compound, system, functional, remark, mean QTAIM charge of the cations in cation plane 1 [e], mean QTAIM charge of the cations in cation plane 2 [e], mean QTAIM charge of the cations in cation plane 3 [e], mean QTAIM charge of the cations in cation plane 4 [e], mean QTAIM charge of the cations in cation plane 5 [e], mean QTAIM charge of the cations in cation plane 6 [e]
short-circuited Pt(111)/wurtzite Al0.67Sc0.33N(0001)/Pt(111) capacitor, "8 cation planes thick, ordered alloy with zigzag chains of the rarer cation, fcc Pt strained to fit the film, abrupt single-domain model, with Al in place of the metal of the electrode's first plane at its top interface, polarized toward the top interface, planes counted from the interface that the polarization points away from", r2SCAN+rVV10, not checked against measurements; an electrode reconstructed, 2.23, 2.23, 2.23, 2.23, 2.23, 2.23